Relaxed structures from a DFT study of 4H-SiC (P63mc) with Be on 1.56% of the Si sites (7.6×10²⁰ cm⁻³); periodic array of neutral dopants, site beside 4 C (hexagonal), at the undoped r2SCAN lattice

They can include metastable forms, forms that only their symmetry keeps from distorting, and reference structures, such as a clean host or a free molecule. Many lattices were held, and may come from another functional.

A doped cell at another concentration (1 Be, 36 C and 35 Si atoms), relaxed in r2SCAN on the undoped crystal's lattice:
72
Lattice="9.2335 0 0 -4.6167 7.9964 0 0 0 10.0772" pbc="T T T"
Si 3.079 0 0.005
Si 1.54 2.665 0.005
Si 4.617 2.665 0.005
Si 7.695 2.661 0.004
Si 0.004 5.332 0.004
Si 3.079 5.34 0.021
Si 6.153 5.333 0.004
Si 1.548 7.991 0.021
Si 4.609 7.991 0.021
C 0.027 0.015 1.874
C 3.079 0 1.893
C 6.131 0.014 1.875
C -1.538 2.667 1.891
C 1.539 2.665 1.893
C 4.618 2.665 1.893
C -3.075 5.33 1.891
C -0.001 5.329 1.891
C 3.079 5.3 1.874
Si -0.016 1.757 2.53
Si 3.078 1.776 2.527
Si 6.173 1.757 2.53
Si -1.538 4.442 2.525
Si 1.549 4.467 2.53
Si 4.608 4.466 2.53
Si -3.103 7.103 2.53
Si 0.027 7.103 2.53
Be 3.077 7.109 2.604
C -0.001 1.777 4.419
C 3.079 1.776 4.419
C 6.158 1.777 4.419
C -1.538 4.442 4.418
C 1.539 4.443 4.419
C 4.619 4.443 4.419
C -3.078 7.106 4.419
C 0.002 7.106 4.419
C 3.079 7.107 4.415
Si -1.538 2.663 5.042
Si 1.539 2.666 5.039
Si 4.618 2.666 5.039
Si -3.079 5.332 5.042
Si 0.003 5.331 5.043
Si 3.079 5.357 5.029
Si -1.538 7.995 5.039
Si 1.562 7.983 5.029
Si 4.595 7.983 5.029
C 0.003 0.001 6.93
C 6.154 0.001 6.93
C -1.538 2.665 6.931
C 1.539 2.666 6.927
C 4.618 2.666 6.927
C -3.077 5.331 6.931
C 0.001 5.331 6.931
C 3.079 5.328 6.93
C -1.538 7.995 6.927
Si 1.539 0.888 7.557
Si 4.618 0.888 7.558
Si 7.695 0.886 7.56
Si 0.001 3.554 7.56
Si 3.079 3.554 7.557
Si 6.156 3.554 7.56
Si -1.538 6.219 7.56
Si 1.542 6.22 7.56
Si 4.616 6.22 7.56
C 1.542 0.889 9.45
C 4.615 0.889 9.45
C 7.695 0.889 9.454
C 0.001 3.554 9.456
C 3.079 3.551 9.45
C 6.157 3.554 9.456
C -1.538 6.219 9.456
C 1.539 6.218 9.454
C 4.619 6.219 9.454

A doped cell (1 Be, 64 C and 63 Si atoms), relaxed in r2SCAN on the undoped crystal's lattice:
128
Lattice="0 0 10.0772 12.3113 0 0 -6.1556 10.6619 0" pbc="T T T"
Si 3.048 0 0.002
Si 9.263 0 0.002
Si -1.524 2.64 0.002
Si 1.524 2.64 0.002
Si 4.613 2.663 0.002
Si 7.699 2.663 0.002
Si -3.072 5.334 0.005
Si 0 5.329 0.001
Si 3.072 5.334 0.005
Si 6.156 5.336 0.002
Si -4.632 8.022 0.002
Si -1.541 7.997 0.001
Si 1.541 7.997 0.001
Si 4.632 8.022 0.002
Si 0 10.656 0.005
Be 0 0 0.062
C 0 0 1.896
C 3.076 0 1.889
C 6.156 -0.001 1.89
C 9.235 0 1.889
C -1.538 2.664 1.889
C 1.538 2.664 1.889
C 4.616 2.665 1.889
C 7.695 2.665 1.889
C -3.077 5.331 1.89
C 0 5.33 1.888
C 3.077 5.331 1.89
C 6.156 5.331 1.889
C -4.617 7.998 1.889
C -1.539 7.997 1.888
C 1.539 7.997 1.888
C 4.617 7.998 1.889
Si 0 1.75 2.506
Si 3.075 1.775 2.518
Si 6.156 1.777 2.519
Si 9.237 1.775 2.518
Si -1.538 4.439 2.52
Si 1.538 4.439 2.52
Si 4.617 4.443 2.519
Si 7.695 4.443 2.519
Si -3.08 7.111 2.52
Si 0 7.108 2.52
Si 3.08 7.111 2.52
Si 6.156 7.112 2.518
Si -4.64 9.787 2.506
Si -1.543 9.774 2.52
Si 1.543 9.774 2.52
Si 4.64 9.787 2.506
C 0 1.781 4.414
C 3.078 1.777 4.414
C 6.156 1.777 4.414
C 9.234 1.777 4.414
C -1.539 4.443 4.414
C 1.539 4.443 4.414
C 4.617 4.442 4.414
C 7.694 4.442 4.414
C -3.077 7.108 4.414
C 0 7.108 4.414
C 3.077 7.108 4.414
C 6.156 7.108 4.414
C -4.613 9.771 4.414
C -1.538 9.773 4.414
C 1.538 9.773 4.414
C 4.613 9.771 4.414
Si 0 0 5.031
Si 6.156 0 5.038
Si -1.535 2.663 5.037
Si 1.535 2.663 5.037
Si 4.615 2.665 5.038
Si 7.696 2.665 5.038
Si -3.078 5.331 5.038
Si 0 5.33 5.038
Si 3.078 5.331 5.038
Si 6.156 5.333 5.038
Si -4.617 8.001 5.037
Si -1.54 7.997 5.038
Si 1.54 7.997 5.038
Si 4.617 8.001 5.037
Si -3.082 10.66 5.037
Si 3.082 10.66 5.037
C 0 0 6.92
C 6.156 0 6.927
C -1.537 2.666 6.924
C 1.537 2.666 6.924
C 4.616 2.665 6.926
C 7.695 2.665 6.926
C -3.078 5.331 6.927
C 0 5.332 6.927
C 3.078 5.331 6.927
C 6.156 5.331 6.926
C -4.615 7.997 6.924
C -1.538 7.996 6.927
C 1.538 7.996 6.927
C 4.615 7.997 6.924
C -3.078 10.66 6.924
C 3.078 10.66 6.924
Si 1.534 0.885 7.581
Si 4.614 0.889 7.56
Si 7.698 0.889 7.56
Si 10.778 0.885 7.581
Si 0 3.552 7.559
Si 3.076 3.551 7.56
Si 6.156 3.554 7.557
Si 9.235 3.551 7.56
Si -1.54 6.219 7.559
Si 1.54 6.219 7.559
Si 4.618 6.222 7.56
Si 7.693 6.222 7.56
Si -3.08 8.886 7.559
Si 0 8.886 7.559
Si 3.08 8.886 7.559
Si 6.156 8.891 7.581
C 1.561 0.901 9.437
C 10.751 0.901 9.437
C 6.156 8.86 9.437
C 4.619 0.887 9.453
C 7.692 0.887 9.453
C 0 3.556 9.451
C 3.078 3.556 9.453
C 6.156 3.554 9.452
C 9.234 3.556 9.453
C -1.538 6.22 9.453
C 1.538 6.22 9.453
C 4.615 6.218 9.453
C 7.697 6.218 9.453
C -3.076 8.884 9.451
C 0 8.883 9.453
C 3.076 8.884 9.451

A doped cell (1 Be, 64 C and 63 Si atoms), relaxed in r2SCAN on the undoped crystal's lattice:
128
Lattice="0 0 10.0772 12.3113 0 0 -6.1556 10.6619 0" pbc="T T T"
Si 3.073 -0.001 0.002
Si 6.16 -0.001 0.002
Si 1.536 2.662 0.002
Si 4.617 2.665 0.002
Si 7.698 2.662 0.002
Si 10.772 2.66 0.001
Si -3.078 5.331 0
Si 0 5.331 0
Si 3.079 5.335 0.002
Si 6.154 5.335 0.002
Si -1.539 7.997 0
Si 1.544 7.999 0.001
Si 4.617 8.008 0.022
Si 7.69 7.999 0.001
Si 3.088 10.656 0.022
Si 6.146 10.656 0.022
C 0.022 0.013 1.874
C 3.08 0 1.889
C 6.154 0 1.889
C 9.211 0.013 1.874
C -1.539 2.667 1.887
C 1.54 2.667 1.889
C 4.617 2.665 1.889
C 7.694 2.667 1.889
C -3.077 5.332 1.888
C -0.001 5.332 1.888
C 3.076 5.329 1.889
C 6.157 5.329 1.889
C -4.615 7.995 1.887
C -1.539 7.995 1.888
C 1.537 7.995 1.887
C 4.617 7.971 1.874
Si -0.015 1.751 2.522
Si 3.074 1.775 2.522
Si 6.16 1.775 2.522
Si 9.248 1.751 2.522
Si -1.539 4.44 2.521
Si 1.533 4.446 2.524
Si 4.617 4.447 2.522
Si 7.7 4.446 2.524
Si -3.08 7.109 2.521
Si 0.002 7.109 2.521
Si 3.092 7.134 2.522
Si 6.141 7.134 2.522
Si -4.646 9.773 2.522
Si -1.539 9.767 2.524
Si 1.569 9.773 2.522
Be 4.617 9.773 2.584
C -0.001 1.777 4.414
C 3.077 1.777 4.415
C 6.156 1.777 4.415
C 9.235 1.777 4.414
C -1.539 4.443 4.414
C 1.538 4.443 4.415
C 4.617 4.443 4.415
C 7.696 4.443 4.415
C -3.078 7.108 4.414
C 0 7.108 4.414
C 3.077 7.109 4.414
C 6.156 7.109 4.414
C -4.618 9.772 4.414
C -1.539 9.772 4.415
C 1.54 9.772 4.414
C 4.617 9.773 4.413
Si 3.074 -0.001 5.037
Si 6.16 -0.001 5.037
Si 1.536 2.662 5.037
Si 4.617 2.665 5.037
Si 7.698 2.662 5.037
Si 10.772 2.662 5.038
Si -3.078 5.331 5.04
Si 0 5.331 5.04
Si 3.079 5.335 5.037
Si 6.154 5.335 5.037
Si -1.539 7.996 5.04
Si 1.542 7.998 5.038
Si 4.617 8.025 5.024
Si 7.691 7.998 5.038
Si 3.102 10.648 5.024
Si 6.131 10.648 5.024
C 0.002 0.001 6.926
C 3.078 -0.001 6.925
C 6.155 -0.001 6.925
C 9.231 0.001 6.926
C -1.539 2.665 6.927
C 1.539 2.666 6.925
C 4.617 2.665 6.926
C 7.695 2.666 6.925
C -3.078 5.331 6.928
C 0 5.331 6.928
C 3.077 5.331 6.925
C 6.156 5.331 6.925
C -4.617 7.997 6.927
C -1.539 7.996 6.928
C 1.539 7.997 6.927
C 4.617 7.994 6.926
Si 1.537 0.887 7.556
Si 4.617 0.888 7.557
Si 7.697 0.887 7.556
Si 10.772 0.885 7.558
Si -0.001 3.553 7.558
Si 3.077 3.554 7.557
Si 6.156 3.554 7.557
Si 9.234 3.553 7.558
Si -1.539 6.219 7.558
Si 1.539 6.22 7.558
Si 4.617 6.222 7.556
Si 7.694 6.22 7.558
Si -3.079 8.885 7.558
Si 0.001 8.885 7.558
Si 3.081 8.886 7.558
Si 6.153 8.886 7.558
C 1.541 0.89 9.448
C 7.692 0.89 9.448
C 4.617 6.217 9.448
C 4.617 0.888 9.452
C 10.772 0.889 9.451
C 0 3.554 9.453
C 3.078 3.554 9.452
C 6.156 3.554 9.452
C 9.234 3.554 9.453
C -1.539 6.219 9.453
C 1.538 6.22 9.453
C 7.695 6.22 9.453
C -3.078 8.884 9.453
C 0 8.884 9.453
C 3.077 8.885 9.451
C 6.156 8.885 9.451

A doped cell (1 Be, 64 C and 63 Si atoms, net moment 1.1 μB), relaxed in r2SCAN on the undoped crystal's lattice:
128
Lattice="0 0 10.0772 12.3113 0 0 -6.1556 10.6619 0" pbc="T T T"
Si 1.536 2.662 0.001
Si 4.617 2.665 0.001
Si 7.698 2.662 0.001
Si 10.772 2.661 0
Si -3.078 5.331 0
Si 0 5.331 0
Si 3.079 5.335 0.001
Si 6.154 5.335 0.001
Si -1.539 7.997 0
Si 1.543 7.999 0
Si 4.617 8.008 0.016
Si 7.69 7.999 0
Si -3.082 10.661 0.001
Si 0.005 10.661 0.001
Si 3.088 10.656 0.016
Si 6.146 10.656 0.016
C 0.027 0.015 1.869
C 3.079 0 1.889
C 6.154 0 1.889
C 9.207 0.015 1.869
C -1.539 2.668 1.887
C 1.539 2.667 1.889
C 4.617 2.665 1.889
C 7.694 2.667 1.889
C -3.076 5.332 1.888
C -0.001 5.332 1.888
C 3.077 5.33 1.889
C 6.157 5.33 1.889
C -4.615 7.995 1.887
C -1.539 7.995 1.888
C 1.537 7.995 1.887
C 4.617 7.966 1.869
Si -0.016 1.756 2.524
Si 3.074 1.775 2.522
Si 6.16 1.775 2.522
Si 9.25 1.756 2.524
Si -1.539 4.441 2.521
Si 1.533 4.446 2.524
Si 4.617 4.447 2.522
Si 7.7 4.446 2.524
Si -3.079 7.108 2.521
Si 0.001 7.108 2.521
Si 3.088 7.133 2.524
Si 6.145 7.133 2.524
Si -4.643 9.77 2.524
Si -1.539 9.767 2.524
Si 1.566 9.77 2.524
Be 4.617 9.773 2.603
C -0.002 1.777 4.414
C 3.077 1.777 4.415
C 6.156 1.777 4.415
C 9.235 1.777 4.414
C -1.539 4.443 4.414
C 1.538 4.443 4.415
C 4.617 4.443 4.415
C 7.695 4.443 4.415
C -3.078 7.108 4.414
C 0 7.108 4.414
C 3.077 7.11 4.414
C 6.156 7.11 4.414
C -4.618 9.772 4.414
C -1.539 9.773 4.415
C 1.54 9.772 4.414
C 4.617 9.773 4.411
Si 1.536 2.663 5.037
Si 4.617 2.665 5.038
Si 7.697 2.663 5.037
Si 10.772 2.662 5.039
Si -3.078 5.331 5.04
Si 0 5.331 5.04
Si 3.079 5.335 5.037
Si 6.155 5.335 5.037
Si -1.539 7.996 5.04
Si 1.542 7.998 5.039
Si 4.617 8.024 5.026
Si 7.692 7.998 5.039
Si 3.102 10.648 5.026
Si 6.132 10.648 5.026
Si -3.082 10.661 5.037
Si 0.004 10.661 5.037
C 0.003 0.002 6.925
C 3.078 -0.001 6.926
C 6.155 -0.001 6.926
C 9.231 0.002 6.925
C -1.539 2.666 6.927
C 1.539 2.666 6.926
C 4.617 2.665 6.926
C 7.695 2.666 6.926
C -3.078 5.331 6.927
C 0 5.331 6.927
C 3.077 5.331 6.926
C 6.156 5.331 6.926
C -4.617 7.996 6.927
C -1.539 7.996 6.927
C 1.539 7.996 6.927
C 4.617 7.993 6.925
Si 1.537 0.887 7.556
Si 4.617 0.888 7.557
Si 7.697 0.887 7.556
Si 10.772 0.886 7.557
Si -0.001 3.553 7.558
Si 3.077 3.554 7.557
Si 6.156 3.554 7.557
Si 9.234 3.553 7.558
Si -1.539 6.219 7.558
Si 1.539 6.22 7.558
Si 4.617 6.222 7.556
Si 7.694 6.22 7.558
Si -3.079 8.885 7.558
Si 0.001 8.885 7.558
Si 3.08 8.886 7.557
Si 6.153 8.886 7.557
C 1.541 0.89 9.447
C 7.692 0.89 9.447
C 10.772 0.889 9.449
C 4.617 6.217 9.447
C 3.077 8.884 9.449
C 6.156 8.884 9.449
C 4.617 0.888 9.453
C 0 3.554 9.452
C 3.078 3.554 9.453
C 6.156 3.554 9.453
C 9.234 3.554 9.452
C -1.539 6.219 9.453
C 1.539 6.22 9.452
C 7.695 6.22 9.452
C -3.078 8.884 9.452
C 0 8.884 9.452
